B in Si(001) at +3% strain under As at Δμ = 0 eV / VASP (PBE) / chemical potential Δμ at clearing -0.829 eV / distance in Δμ to the closest phase boundary 0.76 eV / E_segr 0.288 eV
Al in Ge(001) under +3% strain exposed to I at Δμ_I = −0.4 eV / our DFT code (LDA) / chemical potential Δμ at clearing -0.675 eV / average of the surface stress -0.194 N/m / distance in Δμ to the closest phase boundary 0.24 eV / E_segr -0.198 eV